Computed values

Task: estimate the r2SCAN+rVV10 result for the reaction HfCp(NMe2)3 → C11H22HfN3* + H* (by C-H scission; HfCp(NMe2)3 = (cyclopentadienyl)tris(dimethylamido)hafnium) at a full inhibitor layer of isopropanol (bound by iPrOH → C3H7O* + ½ H2; 4.0 per nm²) on bare W(110) (1.48 nm² cell).
Answer: q_B(reacting W, TS) from Bader charge analysis 0.34 e, q_B(reacting C, TS) from Bader charge analysis -0.48 e and q_B(reacting H, TS) from Bader charge analysis -0.31 e

Q: What does r2SCAN+rVV10 on rev-vdW-DF2 geometries give for an ordered monolayer of the phosphonic acid C8H19O3P (R-PO(OH)2 → RPO3H* + ½ H2, R = octyl) on Co(0001) (clean surface) (3.17 molecules per nm², 1 per cell) (remark: not checked against measurements)?
A: The average reaction energy per adsorbate (uncoated surface and gas as reference, negative = favourable) is -2.34 eV and the substrate work function before coating is 5.11 eV.

Q: What does RPBE ΔSCF on r2SCAN+rVV10 geometries give for a surface Rh atom (bonded to 9 Rh, and to 2 C of the adsorbate; 0.2 Å above the adsorbate-free surface's top heavy atom) beside intact adsorbed C2H4 on adsorbate-free Rh (111) facet (coverage 1.01 per nm²)?
A: The Rh 3d5/2 core-level binding energy relative to E_F (calibrated against one experimental peak) is 307.24 eV and the Rh 3d5/2 binding energy shift relative to the substrate peak is 0.02 eV.

Q: What does ωB97M-V//ωB97X-D3(BJ) give for the gas-phase dissociative ionization e⁻ + Ru(EtCp)Me → RuMe + EtCp⁺ + 2 e⁻ (remark: not checked against measurements; a ground state's spin is unsure)?
A: The thermodynamic energy threshold E_thr at 0 K is 11.82 eV.

Task: estimate the rev-vdW-DF2 result for the reaction Ti(N(CH3)2)2Cl2* + Al(N(CH3)2)2* → Al(N(CH3)2)2Cl* + Ti(N(CH3)2)2Cl* on Al-terminated Al3Ti(110).
Answer: titanium-chlorine distance in the activated complex (bond being broken) 2.84 Å, Cl-Al bond length in the transition state (forming bond) 2.87 Å, absolute value of the transition-state imaginary frequency, frozen slab 83 1/cm and ZPE correction to E_a,fwd -0.03 eV

Task: estimate the HISS result for O vacancy near the amorphous SiO2/amorphous InGaZnO4 interface (4.3 Å into the amorphous SiO2 from interface 2, at a site bonded to 2 Si) (remark: one site in one model; one charge is only metastable; includes a wider rearrangement of the stack; not converged with the cell's size; the same calculation in HSE06 missed its lab check).
Answer: thermodynamic transition level ε(+2/+1) relative to the valence band maximum of amorphous InGaZnO4 5.36 eV and thermodynamic transition level ε(+2/0) relative to the valence band maximum of amorphous InGaZnO4 3.56 eV

Task: estimate the LDA on r2SCAN+rVV10 geometries result for Y on the Al site at the 180° domain boundary on the (10-10) plane in wurtzite AlN (the zigzag inversion boundary IDB*, at +4% biaxial strain across the polar axis, charge 0, one defect per 94 Å² of wall, wall moving held flat) (remark: not checked against measurements).
Answer: domain-wall step barrier through the defect, easier direction 1.764 eV, barrier to the wall stepping through the defect in the less favorable direction 1.984 eV, overall barrier to wall passage through the defect, lower-barrier direction 2.022 eV, overall energy barrier for the domain wall to pass the defect, harder direction 2.032 eV and total barrier to moving the same area of domain wall with no defect present 1.817 eV

Q: What does HSE06 give for interstitial Al in α-Al2O3 (R-3c) (charge 0, spin 1/2, about C3 symmetry, nucleus: O with 4 Al at 1.81 to 2.02 Å, 1.81 Å from the atom with the most spin, mean of 3 alike) (remark: the state is in doubt)?
A: The a_iso(¹⁷O) is -79.8 MHz, the anisotropic ¹⁷O hyperfine coupling constant b (A∥ = a + 2b) is -7.95 MHz, the Voronoi atomic spin population ρ is 0.060 electrons, the s contribution to the site's PAW-sphere spin magnetisation is 0.008 electrons and the net p-electron spin within the atom's projector augmented-wave sphere is 0.034 electrons.

Task: estimate the rev-vdW-DF2 result for solid Ga(acac)(Me)2 (molecular crystal, space group P-1, 2 formula units per primitive cell, hypothetical packing copied from the In analogue) (remark: this method missed its lab check on differences between like compounds; probably too high, as the crystal has no thermal expansion or disorder).
Answer: entropy of sublimation at 298 K and 1 bar 215 J/(mol K)

Q: What does transition-state theory on rev-vdW-DF2//r2SCAN+rVV10 give for MoCl5 adsorbed on a full inhibitor layer of 3-hexyne (bound by hexyne + H* → C6H11*; 2.5 per nm²) on amorphous HfO2 with 6.7 OH/nm² (1.19 nm² cell, gas at 10 Pa) (remark: not checked against measurements; one patch of a glass that a learned potential made; the adsorbed precursor is ionized, so this holds only at about one per cell; with estimated vibrations)?
A: The log10 of the equilibrium fractional coverage of the molecular (non-dissociated) precursor state at 400 °C, ignoring its reactions is -8.4.

Q: What does DD-PBE0 on r2SCAN+rVV10 geometries give for perovskite SrTiO3 with 1 substitutional Ca_Ti and 1 V_O in 8 formula units (lowest arrangement found, stress-free, space group P1) (remark: not checked against measurements)?
A: The calculated band gap E_g is 3.70 eV.

Q: What does harmonic transition-state theory on optB88-vdW//rev-vdW-DF2 give for the surface reaction Si2H6(ads) + Cl(ads) → SiH3SiH2(ads) + HCl(ads) on Cu(111) (remark: the same calculation in rev-vdW-DF2 missed its lab check on barriers; an adsorbate has partly split)?
A: The log10 of the site-normalized forward rate constant in s⁻¹ at unit coverages, 200 °C is 1.7, the log10 of the site-normalized forward rate constant in s⁻¹ at unit coverages, 300 °C is 3.7 and the log10 of the site-normalized forward rate constant in s⁻¹ at unit coverages, 400 °C is 5.1.

Task: estimate the RPBE//rev-vdW-DF2 result for the reaction Ru(acac)2(CO)2* → Ru(acac)2(CO)* + CO* on Ru(0001) precovered with 12.6 Si per nm² (1.59 nm² cell, acac: acetylacetonate) (remark: the layer has a lower arrangement that the search missed; the search may have missed a lower arrangement of the layer; DFT didn't follow the whole path; it binds differently on the clean surface).
Answer: transition-state energy relative to that on the clean surface, both referenced to the gas phase 1.64 eV

Q: What does RPBE//r2SCAN+rVV10 give for the reaction S(surface) + 1/2 O2(g) → O(surface) + 1/2 S2(g) on O-doped monolayer MoS2, O substituting for S at 11.5 nm⁻² (1.40 nm² cell) (remark: not checked against measurements)?
A: The average reaction energy from zero to this coverage is -0.42 eV.

Task: estimate the LAK on r2SCAN geometries result for a Ga atom (neighbours O at 1.85, 1.87 and 1.89 Å; nearest metal In at 2.91 Å; 1.8 Å from the defect) with the most spin in its sphere at an O vacancy (charge +1; the missing O was bonded to 1 In and 2 Ga; nearest metals Ga at 1.8 Å, Ga at 2.0 Å, In at 2.3 Å, In at 3.3 Å and Ga at 3.5 Å) in amorphous indium gallium oxide with an atomic In:Ga ratio of 1:2 (remark: not checked against measurements; a learned potential made the glass; it may ionize in a larger cell; the isotropic part lacks core polarization; this form is never the stable one in HSE06).
Answer: isotropic ⁶⁹Ga hyperfine interaction A_iso 2603 MHz, smallest-magnitude ⁶⁹Ga A-tensor principal value 2537 MHz, intermediate-magnitude principal value of the ⁶⁹Ga hyperfine tensor 2542 MHz and principal ⁶⁹Ga hyperfine coupling constant of largest magnitude 2729 MHz

Q: What does RPBE on rescaled r2SCAN geometries give for a freestanding nanowire (growth direction [110], diameter 0.98 nm) of cubic RuAl (Pm-3m) (24 atoms per repeat, as Al12Ru12) (remark: not checked against measurements)?
A: The energy per atom relative to the bulk crystal at 0 K is 0.813 eV atom⁻¹ and the surface excess energy based on nominal area at 0 K is 2.35 J m⁻².

Q: What does ωB97M-V/SMD//B3LYP-D4 give for the silicon nitride wet-etch step in which water, aided by HF, cleaves the Si-N bond of the model cluster Si(NH2)3-NHSiH3 in aqueous solution (3 further explicit waters, etchant at 1 mol/L, associative path) (remark: this method missed its lab check; ωB97M-V's Si-N barriers are far below those from measured etch rates)?
A: The Gibbs energy of activation at 25 °C taken as the largest increase from the reactants or any preceding minimum is 30.1 kJ mol⁻¹, the log10 of the per-bond transition state theory rate in s⁻¹ at 25 °C in 1 M etchant is 7.5 and the log_10 of the per-bond second-order Eyring rate constant (M⁻¹ s⁻¹) at 25 °C in the dilute limit is 8.2.

Task: estimate the r2SCAN with HSE06 band edges result for a Cr-on-Ti substitution in tetragonal PbTiO3 (remark: a further charge may be stable; this method missed its lab check).
Answer: lowest stable defect charge state -1 e

Q: What does rev-vdW-DF2 give for CH2NH2(ads) → CH2NH(ads) + H(ads) on Si-terminated IrSi(011) (axes b < a < c) (remark: not checked against measurements)?
A: The reaction energy E_rxn, non-interacting separate adsorbates is 0.12 eV.

Task: estimate the RPBE ΔSCF on r2SCAN+rVV10 geometries result for an O atom (bonded to C, and to Si of the surface) of intact adsorbed acetone on bare Pnma-NiSi(010) (shortest cell edge along b) (coverage 0.89 per nm²) (remark: not checked against measurements; the thin slab distorts; the surface is metastable, as it has a lower form).
Answer: core-level O 1s binding-energy shift (relative to O bonded to C in gaseous acetone, after adding the adsorbate-free surface's work function) -2.29 eV

Q: What does r2SCAN+rVV10 give for EtSH adsorbed on a free monolayer of WS2 (coverage 0.72 per nm², intact)?
A: The adsorption-induced deformation energy of the surface is 0.00 eV, the deformation energy of the adsorbate is 0.00 eV, the E_int between the deformed adsorbate and surface is -0.33 eV and the nonlocal correlation contribution to the adsorption energy (dispersion) is -0.23 eV.

Task: estimate the HSE06 on r2SCAN geometries result for an In atom (bonded to 5 O; to 6 O without the defect; 2.94 Å from the defect) at interstitial H (charge -1; as H on metal; nearest metals In at 1.8 Å, Zn at 1.9 Å, Ga at 2.7 Å, In at 2.9 Å and In at 3.3 Å) in amorphous In-Ga-Zn-O (In:Ga:Zn = 3:1:1) (remark: such values missed their lab check, which had only other elements; a learned potential made the glass; usually not the lowest form at this charge).
Answer: C_Q (e²qQ/h) of ¹¹⁵In 205 MHz

Q: What does ωB97X-D3(BJ) give for the reactant complex of the gas-phase protolysis MoO2Br2 + (CH3)3CNH2 → MoO2((CH3)3CNH)Br + HBr (singlet)?
A: The S_rel (298 K, 1 bar, separated reactants as zero) is -180.3 J/(mol K) and the net Hirshfeld charge on the first reactant moiety is -0.27 e.

Task: estimate the r2SCAN + transition-state theory with a kT/h prefactor result for O vacancy near the amorphous HfO2/amorphous In2O3 interface (1.6 Å into the amorphous In2O3 from interface 2, total charge +1, reaction: H in the O vacancy → the vacancy + H on a nearby anion) (remark: one path at one site in one model; may include a change elsewhere in the stack; the products have a lower arrangement; not checked against measurements).
Answer: log10 k_r (s⁻¹, ZPE-corrected, T = 125 °C) 7.5 and log10 k_r (s⁻¹, ZPE-corrected, T = 400 °C) 9.9